Computed values

* BaCaTi<sub>2</sub>O<sub>6</sub> in P4/mmm, no. 123, P4/mmm ordered phase, 67% dissimilar pairs: PBEsol energy per atom referenced to the Fm-3m atomic arrangement -7.074 meV atom⁻¹
* FeNiSi2 in P21, +1% uniaxial strain along [100]: PBE volume per atom 11.2 Å3/atom
* SbI3Cl8 in P-1: HSE06@PBE calculated bandgap energy 1.81 eV
* Ta<sub>2</sub>RuFe in P4/mmm, no. 123: PBE net magnetic moment μ 0.35 μ_B/atom